DFT results

CeEuN2 (R-3m); DFT (r2SCAN); reflectance dip wavelength 440 nm; reflectivity at the dip 27 %
orthorhombic Al<sub>9</sub>Ca<sub>3</sub>Mg<sub>2</sub> (Immm, No. 71); DFT (r2SCAN); electronic DOS at the Fermi energy 0.37 per eV per atom
monoclinic NiPt<sub>2</sub>Sn<sub>4</sub> (C2/m, No. 12); DFT (r2SCAN); number of electrons in occupied 3d states per Ni atom 8.9; mean energy of the filled nickel 3d states measured from the Fermi level -1.93 eV; number of electrons in occupied 5d states per Pt atom 9.0; mean energy of the filled platinum 5d states measured from the Fermi level -3.61 eV; number of electrons in occupied 5s states per Sn atom 1.5; mean energy of the filled tin 5s states measured from the Fermi level -7.29 eV
tetragonal B<sub>2</sub>Ir<sub>5</sub>PSc<sub>2</sub> (P4/mbm, No. 127); DFT (r2SCAN); NN Ir–B separation 2.23 Å; NN Ir–P separation 2.58 Å; NN Sc–B separation 2.59 Å
monoclinic Ag<sub>2</sub>CsF<sub>8</sub>Hf (C2/m, No. 12); DFT (r2SCAN); J<sub>s</sub> 0.052 T
monoclinic InO<sub>4</sub>Ta (C2/m, No. 12); DFT (r2SCAN); effective mass of electrons along the crystallographic b axis 0.65 m_e; electron effective mass in a direction tilted 34 degrees from the a axis 0.66 m_e; electron effective mass at 34° from c* 0.95 m_e
triclinic C<sub>5</sub>H<sub>11</sub>Cl<sub>3</sub>GaN (P-1, No. 2); r2SCAN+rVV10; incompressibility 10 GPa
trigonal EuO<sub>8</sub>P<sub>2</sub>Rb<sub>3</sub> (P-3m1, No. 164); DFT (r2SCAN); conduction-band effective mass parallel to the ab plane 7.0 m_e